First-principles data

r2SCAN run on CaSr2O3 (P-3m1, trigonal), +1% (0001) biaxial strain, out-of-plane dimension fixed finished: ⟨dNN⟩ = 2.528 Å, distance from calcium to the closest atom in its first coordination shell = 2.483 Å, maximum distance from Ca to its first-shell neighbors = 2.483 Å
HSE06 run on AlTlZnSe3Te (P1, triclinic), -1.5% (001) biaxial strain, out-of-plane dimension fixed finished: ⟨dNN⟩ = 2.480 Å, distance from selenium to the closest atom in its first coordination shell = 2.397 Å, maximum distance from Se to its first-shell neighbors = 2.680 Å
r2SCAN run on Ga3InSb3As (Pmm2, orthorhombic), uniaxial [100] strain of +1.5%, laterally clamped finished: ⟨dNN⟩ = 2.611 Å, distance from arsenic to the closest atom in its first coordination shell = 2.506 Å, maximum distance from As to its first-shell neighbors = 2.575 Å
r2SCAN run on CdSc2 (Cmcm, orthorhombic), fixed Sc2Zn cell finished: ⟨dNN⟩ = 2.924 Å, average Cd-site bond length (12 nearest neighbors) = 3.076 Å